First-principles data

MACE-MPA-0+D3(BJ) (machine-learned potential) run on In5AsSb4 (I-4), (100) slab, slab thickness = 10.2 Å (remark: doubtful: the cells may differ in a second way, such as a distortion that only some of them made, so their differences needn't come from the stated change) finished: surface energy per unit area = 0.6 J/m²
rev-vdW-DF2 run on Ti2TaMn (P4/mmm), (110) surface, 16.8 Å film (remark: doubtful: it includes the strain energy of another functional's geometry) finished: surface energy per unit area = 2.4 J/m²